Computed values

With r2SCAN, we obtain for Hf on Zr's site in monoclinic ZrO2 (P21/c) (charge 0) a ⟨q_Bader⟩ over 3 Zr atoms at 3.5 Å from the defect centre of 2.66 e, a Bader atomic charge at a single Zr site (distance to defect centre: 3.6 Å) of 2.66 e, a Bader atomic charge at a single O site (distance to defect centre: 3.6 Å) of -1.30 e, a Bader atomic charge at a single Zr site (distance to defect centre: 3.9 Å) of 2.66 e, a Bader atomic charge at a single O site (distance to defect centre: 4.0 Å) of -1.36 e and a Bader atomic charge at a single O site (distance to defect centre: 4.5 Å) of -1.36 e.